We ran WC on B2 CoGa (Pm-3m) and found that its electronic density of states near the Fermi level (within about 0.4 eV) is 0.628 states/eV per atom.
We ran PBEsol on a neutral Mg interstitial in Mg14InSn (P4/mmm) (32-atom cell, from the pure elements) and found that its E<sub>form</sub> is 1.95 eV.
We ran r²SCAN+D3(BJ) on a 2D sheet of monoclinic ReMoS<sub>4</sub> (#6) (thickness of 2 layers) (remark: doubtful) and found that its electron effective mass m* is 1.12 mₑ.
When a neutral Se-on-Ga antisite in In3GaTeSe3 (Pmn21) (32-atom cell) is calculated with LDA, the total spin moment per cell is 1 μ_B and the maximum spin magnetic moment on a single atom is 0.583 μ_B.